compound	symmetry	system	functional	remark	electron affinity χ [eV]
MgVI4	-	neutral I vacancy (next to 1 Mg and 2 V) in a sheet, 36-atom cell	DFT-HSE06	-	2.90
TiRhAs(110) slab	F-43m	6.2 Å film	N12-SX	-	3.69
WSSe	Pmma	sheet, 4 layers	HSE06+D3(BJ)	-	3.77
HfSnSSe3	-	neutral antisite sulfur on the tin sublattice in a sheet, 24-atom cell	HISS	doubtful	5.15
RbK3Na2As2(11-20) slab	P3m1	10.6 Å film	DFT-r2SCAN	-	2.30
Ba2HfS2Se2(100) slab	I4/mmm	4.9 Å film	DFT-PBEsol	-	3.04
MgHg2Te3(010) slab	Imm2	6.9 Å film	DFT-HSE06	-	3.88
CoFCl	P21/m	nanosheet, 1 layer	DFT-HSE06	-	3.66
Hg2SnSiAs4(100) slab	I-4	6.0 Å film	DFT-r2SCAN	-	3.97
SrMg2H6	P-31m	(11-20) surface, 10.2 Å film	TASK	doubtful: the cells may differ in a second way, such as a distortion that only some of them made, so their differences needn't come from the stated change	0.94
Bi3SbS6	-	(110)-oriented slab, about 8 Å thick (on the ordered crystal's own axes), with Te for the outermost S	HSEsol	-	4.47
Cs3Rb2AuBi2(10-10) slab	R-3m	5.5 Å film	DFT-r2SCAN	-	1.67
CsPbTlBr6	P312	(11-20) surface, 3.8 Å film	HSEsol+SOC	-	4.18
Sc4CSn2(001) slab	I4/mmm	7.4 Å film	DFT-PBEsol	-	3.60
Ba5P4(001) slab	Cmce	8.3 Å film	DFT-PBEsol	-	1.32
Ca2BiF(100) slab	P4/nmm	11.6 Å film	HSEsol+SOC	-	2.22